DFT results

reaction CH2CN(g) → CHCN(g) + H(g), parent molecule: cyanomethyl radical; B2GP-PLYP-D3(BJ)//ωB97X-D3(BJ) (remark: not checked against measurements; spin-contaminated); D_0: 4.45 eV
gas-phase dissociation WCl5(NHMe2) → WCl4(NHMe2) + Cl; B2GP-PLYP-D3(BJ)//ωB97X-D3(BJ) (remark: not checked against measurements); D_0: 2.84 eV
gas-phase dissociation Ir(C5Me5)(C2H4)2 → Ir(C2H4)2 + C5Me5; ωB97M-V//ωB97X-D3(BJ) (remark: not checked against measurements); D_0: 3.89 eV
Si(NiPr2)(g) dissociating to Si(g) and NiPr2(g); PBE0-D3(BJ)//ωB97X-D3(BJ) (remark: not checked against measurements); D_0: 3.82 eV
gas-phase dissociation Si(iPr)4 → Si(iPr)3 + iPr; B2GP-PLYP-D3(BJ)//ωB97X-D3(BJ) (remark: not checked against measurements); D_0: 3.42 eV
the gas-phase dissociation SiH2(NHtBu) → SiH2 + NHtBu; CCSD(T)//ωB97X-D3(BJ) (remark: not checked against measurements); D_0: 3.21 eV
gas-phase dissociation TaCl4(NMe2) → TaCl3(NMe2) + Cl; B2GP-PLYP-D3(BJ)//ωB97X-D3(BJ) (remark: not checked against measurements); D_0: 3.90 eV
gas-phase dissociation ZnMe(GeH3) → Zn(GeH3) + CH3; ωB97M-V//ωB97X-D3(BJ) (remark: not checked against measurements); D_0: 3.01 eV
gas-phase dissociation SiMeBr3 → SiBr3 + CH3; r2SCAN-D4//ωB97X-D3(BJ) (remark: not checked against measurements); D_0: 3.50 eV
reaction ZrCl(NH2)3(g) → Zr(NH2)3(g) + Cl(g); ωB97M-V//ωB97X-D3(BJ) (remark: not checked against measurements); D_0: 5.25 eV
gas-phase dissociation SnMe2I2 → SnMeI2 + CH3; r2SCAN-D4//ωB97X-D3(BJ) (remark: not checked against measurements); D_0: 2.47 eV
the gas-phase dissociation PbOCl → PbCl + O; ωB97M-V//ωB97X-D3(BJ) (remark: not checked against measurements); D_0: 2.63 eV